hybrid DFT (HSE06) gives a substitutional copper impurity at the titanium site (Cu_Ti) in anatase titanium dioxide (charge -2, spin 1/2, about C2v symmetry, nucleus: Ti with 6 O at 1.83 to 2.02 Å, 2.99 Å from the atom with the most spin, mean of 4 alike) (remark: hardly checked against measurements for such a metal) a principal titanium-47 hyperfine parameter closest to zero of 0.07 MHz, a ⁴⁷Ti hyperfine matrix eigenvalue with the second-largest absolute value of 0.43 MHz, a principal value of A(⁴⁷Ti) with the largest magnitude of 0.58 MHz and a core-polarization (CP) term of the ⁴⁷Ti contact hyperfine interaction of -0.06 MHz.